Calculated properties

Si$_{0.5}$Ge$_{0.5}$(100)(2×1) with two H per dimer (one on each atom), etch step (*Ge)2(*SiH)Ge• + CCl4(g) → (*Ge)2(*SiH)GeCl + CCl3(g) (the dangling bond taking Cl from CCl4), simulation box with 1.22 nm² in-plane area
functional: r2SCAN+rVV10
remark: its k-points omit Γ, so the gap may be too wide; one random arrangement of the alloy
lowest unoccupied energy level of the slab relative to vacuum after the reaction step and removal of any gaseous product: -3.72 eV